rev-vdW-DF2 run on dissociation of adsorbed BF₂ into adsorbed BF and F on Ir(111) finished: breaking B-F bond distance at the TS = 2.18 Å, ν_imag of the transition state (magnitude, slab frozen) = 233 cm^-1, net Bader charge of the adsorbate at the transition state = -0.20 e, ZPE difference between transition state and initial state = -0.05 eV